DFT results

Formula & Symmetry & Case & Method & Remark & Surface energy γ [J/m2] \\
\hline
HfGeO$_{4}$(100) slab & No. 65 & t$_{film}$ = 6.5 Å & PBE & doubtful: it includes the strain energy of another functional's geometry & 0.63 \\
Cu2InGaO4 & P-3m1 & (10-10) surface, 13.6 Å film & rSCAN & doubtful: it includes the strain energy of another functional's geometry & 0.69 \\